Computed values

ZnAgAu₂ [R3̄m] | HISS | computed E_gap 0.0 eV
NbTaSi(110) [Fmmm], 4.4 Å film | HSE06 | computed E_gap 0.0 eV
LaYO3 [P-6m2] | r²SCAN | computed E_gap 2.2 eV
Pd₅Mo [P6̄2m] | r²SCAN | computed E_gap 0.0 eV
PtLa, thin film exposing the (110) face, about 13 Å thick | HSE06 | computed E_gap 0.0 eV
Be3ZnO4 [I-42m], (100) surface, 10.0 Å film | HISS | computed E_gap 2.6 eV
NbTi₂P [Cmcm] | HSE06 | computed E_gap 0.0 eV
RuMoGe₂ [P2₁] | HSE06 | computed E_gap 0.0 eV